{"compound": "La4N2Te3", "space_group": "Pnma", "method": "r²SCAN+rVV10", "E_f [eV/atom]": -1.9}